Computed values

GW (G₀W₀@r2SCAN) run on monoclinic Cu4CoSi2S7 (space group C2, No. 5) (remark: not the ground state) finished: calculated band-gap energy = 1.4 eV
r2SCAN0 run on trigonal CdZn7S5Se3 (space group P3m1, No. 156) finished: calculated band-gap energy = 3.4 eV
MS1 run on monoclinic VPt2Se3Te3 (space group Cm, No. 8) finished: calculated band-gap energy = 0.0 eV
PBE0-1/3+SOC run on C6Cl4F8N2O6 (space group P-1) finished: calculated band-gap energy = 7.0 eV
TASK run on Rb3K2LiSb2 (space group R-3m) finished: calculated band-gap energy = 2.7 eV
LDA run on cubic Pb3P4 (space group P-43m, No. 215) (remark: doubtful: this method may have relaxed the cell to another structure than the given one) finished: calculated band-gap energy = 0.0 eV
evGW0@r2SCAN run on tetragonal Al4AsSb3 (space group I-42m, No. 121) finished: calculated band-gap energy = 1.8 eV
AK13 run on triclinic AsOI (space group P-1, No. 2) finished: calculated band-gap energy = 2.2 eV
HSE06 run on trigonal KMgBiCl6 (space group P312, No. 149), at 3 gigapascals finished: calculated band-gap energy = 4.9 eV
HSE06 run on tetragonal Pb4MnSe2Te3 (space group I4mm, No. 107) (remark: not the ground state) finished: calculated band-gap energy = 0.8 eV
HSE12s run on rhombohedral Ga2STe2 (space group R-3m, No. 166) finished: calculated band-gap energy = 0.0 eV
r²SCAN run on monoclinic HfCr2TiN2 (space group Pm, No. 6) (remark: doubtful) finished: calculated band-gap energy = 0.0 eV
r²SCAN run on monoclinic Pb7S5Se2 (space group C2/m, No. 12) finished: calculated band-gap energy = 0.7 eV
HSE06 run on monoclinic NbFe2Co8 (space group C2/m, No. 12), +3.6% shear, axes [010] and [100] finished: calculated band-gap energy = 0.0 eV
TM run on B19 VPt, +3.6% [100] uniaxial strain, lateral dimensions fixed finished: calculated band-gap energy = 0.0 eV
HSE06 run on tetragonal Zr2WAl2 (space group P4/mbm, No. 127) finished: calculated band-gap energy = 0.0 eV
PBEsol run on In4AlP3As2 (space group Imm2) finished: calculated band-gap energy = 0.4 eV
GW (G₀W₀@PBE) run on rhombohedral magnesium cyanamide (MgCN2) (space group R-3m, No. 166) finished: calculated band-gap energy = 6.2 eV
rVV10 run on C12H4F4Cl2O2 (space group P-1), at 4 GPa finished: calculated band-gap energy = 0.7 eV
HSE03 run on tetragonal CrRuPd6 (space group P4/mmm, No. 123) finished: calculated band-gap energy = 0.0 eV
HSE06+D3(BJ) run on monoclinic In3Ga3S2Te4 (space group Cm, No. 8) finished: calculated band-gap energy = 1.5 eV
optPBE-vdW run on monoclinic CoIrPt4Al8 (space group C2/m, No. 12), -2.4% biaxial strain parallel to (010) finished: calculated band-gap energy = 0.0 eV
HISS run on C8H26In2N4 (space group P-1) finished: calculated band-gap energy = 4.7 eV
TASK run on HfO2 (space group Pmn21), +1.12% shear strain between [100] and [010] (remark: doubtful: the k-points may have missed a band edge, or a crossing of bands) finished: calculated band-gap energy = 5.2 eV; vs lab value: HfO2 (phase not stated): band gap 5.6 eV (approximate, gate dielectric)